Calculated properties

[PBEsol] Ti4Rh4As3P (P-43m): isotropic shear modulus μ (Hill approximation) = 61.17 GPa, isotropic Young's modulus in the Voigt–Reuss–Hill (VRH) scheme = 164.6 GPa, maximum zone-centre vibrational frequency of the computational cell = 321.3 1/cm, mixing energy relative to TiRhAs and TiRhP in the F-43m structure = 3.519 meV per atom, Poisson's ratio (Hill) = 0.345, isotropic aggregate VP = 5.939 km s⁻¹
[r2SCAN+rVV10] rhombohedral perovskite LaAlO3, point defect Mo(Al), sublattice concentration 1/8: substitution energy = 4.99 eV
[PBEsol] 4H-SiC (P63mc), neutral Ag interstitial, 72-atom cell: calculated largest energy gap near the Fermi level = 1.961 eV, calculated highest occupied to lowest unoccupied eigenvalue gap = 0.000 eV [observed: undoped SiC (4H, P63mc): band gap 3.26 eV (indirect)]
[HSE06] Cs2In2As2O (C2/m): calculated band gap = 1.68 eV
[PBEsol] MgMnBi2S4Cl2 (C2/m) (remark: not the ground state): me* = 0.77 m0
[PBEsol+SOC] HfNbMnCo (F-43m), (110) surface plane, film thickness 4.3 Å (remark: doubtful: it includes the strain energy of another functional's geometry): surface energy per unit area = 2.28 J/m^2
[rVV10] ZrSnSe4 (Cmc21): formation energy = -0.79 eV per atom
[HSE06] Mg2TiAu3 (P4/mmm), (110) surface plane, film thickness 8.9 Å: total magnetic moment per atom = 0.24 Bohr magnetons per atom
[r2SCAN] TaMoSe4, neutral Mo-on-Ta antisite in a sheet, 36-atom cell: vacuum work function = 5.59 eV
[BEEF-vdW] Mo5CuAl2 (P-4m2): density of states N(E) averaged over approximately EF ± 0.4 eV = 0.641 states/eV per atom
[HSE06] BaLaNO (Pca21): calculated minimum direct band gap = 2.110 eV
[PBEsol] La4As2TeS (Imma): bulk modulus K = 72 GPa
[PET-MAD-S 1.6 (machine-learned potential)] In3Ga2AlP4Sb2 (Cm): bulk modulus K = 59 GPa
[r2SCAN] BaCaCdAsBi (Cmc21), (010) surface plane, film thickness 9.3 Å: ionization energy = 2.35 eV
[HSE03] TiTaW4 (Cmmm): density of states N(E) averaged over approximately EF ± 0.4 eV = 0.627 states/eV per atom
[PBEsol] W2Pt3Pd (Pmm2), (110) surface plane, film thickness 9.0 Å: density of states N(E) averaged over approximately EF ± 0.2 eV = 0.585 states/eV per atom